DFT results

Formula, Symmetry, Case, Functional, Remark, Result
Cs3HgCl5(010) surface, No. 62, terminated by Cs over Cl, r2SCAN+rVV10, -, outer atoms move out from slab middle (Cs) -0.30 Å
BaAg, Pnma, "(100) surface, ending in Ba over Ag", r²SCAN, -, surface energy 0.55 J/m2
LaNiO3, Pnma, -, r²SCAN, -, magnetisation 0.21 T; spin polarisation at Fermi level 100 %
CaCo(CO3)2, R-3, "(0001) surface, ending in half a plane of Co over CO3", r2SCAN+U, -, moment within spheres of topmost atoms (Co) 2.49 μB
Fe2B2O5, P-1, "(01-1) surface, ending in O over Fe, from the bulk band edges", r2SCAN+U, -, electron affinity 2.29 eV
CoxFe1−xAl (x = 0.233), No. 221, randomly mixed alloy, r²SCAN, -, mean nearest neighbour distances (Co–Al) 2.47 Å; mean nearest neighbour distances (Fe–Al) 2.52 Å
scheelite-type zirconium silicate, -, "Al_Si center, growth conditions giving the lowest defect formation energy", r2SCAN with HSE06 band edges, -, formation energy with Fermi level at valence band top (charge +2) 1.86 eV; formation energy with Fermi level at valence band top (charge +1) 1.57 eV; formation energy with Fermi level at valence band top (charge 0) 1.70 eV; formation energy with Fermi level at valence band top (charge -1) 2.71 eV
Ca3Cu2Zn2As4, No. 164, "La_Ca center, 1a position (0, 0, 0), optimal growth conditions for forming this defect", r2SCAN with HSE06 band edges, -, formation energy with Fermi level in mid gap 0.90 eV
silicon (Si), -, Cl_i–S_Si pair, HSE, -, transition level above valence band (+1/0) 0.98 eV; transition level below conduction band (+1/0) 0.17 eV
ZnGa4As4S, No. 160, "v_As center, on the 3a site, fractional coordinates 0, 0, 0.95", r2SCAN with HSE06 band edges, further charges may be stable, zero phonon line (hole capture at charge 0) 0.80 eV; relaxation energy (hole capture at charge 0) 0.55 eV; mean phonon energy (hole capture at charge 0) 15 meV; classical barrier to nonradiative capture (hole capture at charge 0) 0.03 eV
YTixV1−xO3 (x = 0.5), No. 62, randomly mixed alloy, HSE, -, calculated band gap 1.05 eV
vanadyl arsenate (VO(AsO4)), No. 62, "(101)-oriented surface, terminated by O over V, from the bulk band edges", r²SCAN, -, ionization potential 8.57 eV
copper(I) iodide (CuI), No. 164, -, r2SCAN+rVV10, -, layer thickness between outermost nuclei 3.81 Å; layer strain when freed 0.0 %; layer spacing in the crystal 7.21 Å; shortest contact between layers 4.14 Å
ZnGa3ON3, No. 1, "Al_Zn center, on the 1a site, fractional coordinates 0.49, 0.5, 0.5", r2SCAN with HSE06 band edges, further charges may be stable, transition level below conduction band (+1/0) 0.03 eV
YCuTeS, No. 14, "Zr_Y center, growth conditions giving the lowest defect formation energy", r2SCAN with HSE06 band edges, -, formation energy with Fermi level in mid gap 1.04 eV
glaserite-type K3YV2O8(01-12) surface, -, "terminated by O over KO, from the bulk band edges", HSE, -, ionization potential 7.51 eV